With DFT-HSE06, we obtain for interstitial H in 2H-MoTe2 (P63/mmc) (with the pure elements as reservoirs) (remark: not checked against measurements) an energy of defect formation with the Fermi level at the gap centre of 0.49 eV, a favored charge state for the Fermi level at the gap center of 1 e, an E_form at the VBM (q = +1) of -0.11 eV and an E_form at the VBM (q = 0) of 0.64 eV.
Calculations on I on Se's site in orthorhombic Sb2Se3 (Pnma) (on the 4c site with 3 Sb neighbours at a mean 2.76 Å, with the pure elements as reservoirs) with r2SCAN+rVV10 with HSE06 band edges (remark: a lower state may be missing; not checked against measurements) yield an energy of defect formation with the Fermi level at the gap centre of 0.13 eV and a favored charge state for the Fermi level at the gap center of 1 e.
With r2SCAN with HSE06 band edges, we obtain for Si on Ba's site in rhombohedral BaTiO3 (R3m) (with the pure elements as reservoirs) (remark: not checked against measurements) an energy of defect formation with the Fermi level at the gap centre of 2.69 eV and a favored charge state for the Fermi level at the gap center of 2 e.
Calculations on a Sc_Al center in B3 AlSb (Δμ_i = 0 for all elements, relative to the elemental phases) with r2SCAN+rVV10 with HSE06 band edges (remark: not checked against measurements) yield an energy of defect formation with the Fermi level at the gap centre of -0.28 eV and a favored charge state for the Fermi level at the gap center of 0.00 e.
With r2SCAN with HSE06 band edges, we obtain for a Pt_Al center in ordered Sc0.125Al0.875N (Cm, monoclinic) (atomically ordered alloy, substitution at the 2a Wyckoff site, 4 neighbouring N atoms, average site–N distance 1.91 Å, atoms exchanged with the pure elements) (remark: not checked against measurements) an energy of defect formation with the Fermi level at the gap centre of 7.16 eV and a favored charge state for the Fermi level at the gap center of 0.00 e.
With rev-vdW-DF2 with HSE06 band edges, we obtain for a Ca_Li center in ferroelectric LiO3Ta (Δμ_i = 0 for all elements, relative to the elemental phases) (remark: not checked against measurements) an energy of defect formation with the Fermi level at the gap centre of -2.11 eV and a favored charge state for the Fermi level at the gap center of 1 e.
Calculations on a N_O center in O3W (P2_1/c, monoclinic) (occupying the 4e lattice site, which has 2 tungsten nearest neighbours at 1.97 Å on average, with atoms exchanged with the pure elemental phases) with DFT-HSE06 (remark: not checked against measurements) yield an energy of defect formation with the Fermi level at the gap centre of 2.74 eV, a favored charge state for the Fermi level at the gap center of 5 e, an E_form at the VBM (q = +6) of -5.51 eV, an E_form at the VBM (q = +5) of -5.17 eV and an E_form at the VBM (q = -1) of 6.42 eV.
With rev-vdW-DF2 with HSE06 band edges, we obtain for a Ce_Zr center in zircon (O4SiZr) (Δμ_i = 0 for all elements, relative to the elemental phases) (remark: not checked against measurements) an energy of defect formation with the Fermi level at the gap centre of 1.02 eV and a favored charge state for the Fermi level at the gap center of 0.00 e.
With rev-vdW-DF2 with HSE06 band edges, we obtain for a Sc_B center in zinc-blende BP (Δμ_i = 0 for all elements, relative to the elemental phases) (remark: not converged with the cell's size; not checked against measurements) an energy of defect formation with the Fermi level at the gap centre of 3.72 eV and a favored charge state for the Fermi level at the gap center of 0.00 e.
Calculations on Si on Se's site in MgZn3Se4 (P-43m) (an ordered alloy, in the growth that favours it most, with chemical potentials relative to the elements of 0 eV for Si and -1.7 eV for Se) with r2SCAN with HSE06 band edges (remark: not checked against measurements) yield an energy of defect formation with the Fermi level at the gap centre of 2.81 eV.
Calculations on interstitial Al in α-GeTe (R3m) (with the pure elements as reservoirs) with r2SCAN+rVV10 with HSE06 band edges (remark: a lower state may be missing; the guest may have taken a host atom's site; not checked against measurements) yield an energy of defect formation with the Fermi level at the gap centre of 1.24 eV and a favored charge state for the Fermi level at the gap center of -1 e.
With DFT-HSE06, we obtain for interstitial Ni in rutile MgF2 (P42/mnm) (with the pure elements as reservoirs) (remark: a lower state may be missing; a hybrid suits this metal reservoir poorly; not checked against measurements) an energy of defect formation with the Fermi level at the gap centre of 2.32 eV, a favored charge state for the Fermi level at the gap center of 2 e, an E_form at the VBM (q = +2) of -7.14 eV, an E_form at the VBM (q = +1) of -2.05 eV, an E_form at the VBM (q = 0) of 5.55 eV and an E_form at the VBM (q = -1) of 14.38 eV.
With rev-vdW-DF2 with HSE06 band edges, we obtain for a Mo_Al center in ordered AlSb0.5As0.5 (P-4m2, tetragonal) (ordered alloy, chemical potentials referenced to the elemental phases) (remark: not checked against measurements) an energy of defect formation with the Fermi level at the gap centre of 3.17 eV and a favored charge state for the Fermi level at the gap center of 1 e.
Calculations on a Sc_B center in Al7BN8 (Cm, monoclinic) (ordered alloy, chemical potentials referenced to the elemental phases) with r2SCAN with HSE06 band edges (remark: not converged with the cell's size; not checked against measurements) yield an energy of defect formation with the Fermi level at the gap centre of -3.16 eV and a favored charge state for the Fermi level at the gap center of 0.00 e.
With r2SCAN+rVV10 with HSE06 band edges, we obtain for Gd on Ga's site in GaAlSb2 (P-4m2) (an ordered alloy, with the pure elements as reservoirs) (remark: the guest's 4f shell is frozen; not checked against measurements) an energy of defect formation with the Fermi level at the gap centre of -0.15 eV and a favored charge state for the Fermi level at the gap center of 0.00 e.
Calculations on a B_Al center in ordered In0.5Al0.5P (P-4m2, tetragonal) (Δμ_i = 0 for all elements, relative to the elemental phases) with DFT-HSE06 (remark: not checked against measurements) yield an energy of defect formation with the Fermi level at the gap centre of 2.31 eV, a favored charge state for the Fermi level at the gap center of 0.00 e and an E_form at the VBM (q = 0) of 2.31 eV.